Simulation summary

YScPd (space group Pnma) was studied in r2SCAN, where its ε2 at 0.5 eV excluding the intraband (Drude) term equals 57, its ε2 at 0.75 eV excluding the intraband (Drude) term equals 31, its ε2 at 1 eV excluding the intraband (Drude) term equals 21, its ε2 at 1.25 eV excluding the intraband (Drude) term equals 23, its ε2 at 1.5 eV excluding the intraband (Drude) term equals 23 and its ε2 at 2 eV excluding the intraband (Drude) term equals 15.

YNi₃CuAl (space group P2/m) was studied in r2SCAN, where its ε2 at 3 eV excluding the intraband (Drude) term equals 9.6 and its ε2 at 5 eV excluding the intraband (Drude) term equals 5.8.

Within r2SCAN, LuPt₂Cu₃ (space group R3m) is found to have an ε2 at 3 eV excluding the intraband (Drude) term of 10 and an ε2 at 5 eV excluding the intraband (Drude) term of 9.1.

Within r2SCAN, Hf6CuSn2 (space group P-62m) is found to have an ε2 at 3 eV excluding the intraband (Drude) term of 11 and an ε2 at 5 eV excluding the intraband (Drude) term of 9.3.

Na3AgIn2 (space group Fd-3m) was studied in r2SCAN, where its ε2 at 3 eV excluding the intraband (Drude) term equals 8.5 and its ε2 at 5 eV excluding the intraband (Drude) term equals 2.0.

Within r2SCAN, TcBe₂₂ (space group Fd3̄m) is found to have an ε2 at 3 eV excluding the intraband (Drude) term of 18 and an ε2 at 5 eV excluding the intraband (Drude) term of 9.8.

Within r2SCAN, Zr₄ZnC₂Sb (space group P6̄m2) is found to have an ε2 at 3 eV excluding the intraband (Drude) term of 12 and an ε2 at 5 eV excluding the intraband (Drude) term of 9.3.

YZr₂Rh₂ (space group I4/mmm) was studied in r2SCAN, where its ε2 at 0.5 eV excluding the intraband (Drude) term equals 55, its ε2 at 0.75 eV excluding the intraband (Drude) term equals 28, its ε2 at 1 eV excluding the intraband (Drude) term equals 23, its ε2 at 1.25 eV excluding the intraband (Drude) term equals 25, its ε2 at 1.5 eV excluding the intraband (Drude) term equals 19 and its ε2 at 2 eV excluding the intraband (Drude) term equals 20.